Formula & Symmetry & Method & Reflectance at 58.4 nm by TDDFT [%] & Reflectance at 30.4 nm by TDDFT [%] & Depth of absorption at 58.4 nm by TDDFT [nm] & Depth of absorption at 30.4 nm by TDDFT [nm] \\
\hline
orthorhombic BaMnTe2 & Pnma, orthorhombic & DFT (LDA) & 4.7 & 0.12 & 16.2 & 69.3 \\
monoclinic Ca2HoMoO6 & P21/c, monoclinic & DFT-r2SCAN & 5.1 & 4.11 & 10.5 & 9.3 \\
tetragonal Al2Ga2Mn3 & I4/mmm, tetragonal & DFT-r2SCAN & 5.6 & 0.19 & 21.3 & 35.6 \\
cubic Cr4GaSe8 & F-43m, cubic & DFT (LDA) & 7.7 & 0.13 & 17.5 & 128.9 \\